Within r2SCAN + spin-orbit coupling, NiPt6Au (P4/mmm) is found to have an anisotropy constant K of 0.062 MJ/m³ and an E_MCA of 0.047 meV per magnetic atom.
Within r2SCAN, the NbN/β-Ga2O3(-201) contact is found to have an interface energy per unit area of 1.08 J/m^2.
Within r2SCAN, the 197Au Mössbauer spectrum of CoPd6Au (P4/mmm) is found to have an Au quadrupole splitting of 0.13 mm/s, an electric field gradient (EFG) Vzz at gold nuclei of 1.26 ×10²¹ V/m² and an EFG asymmetry parameter η at the Au site of 0.00.
C16H12N8S2 (P-1) was studied in r2SCAN+rVV10 shifted to the HSE06 gap, where its Abbe value equals 4.8.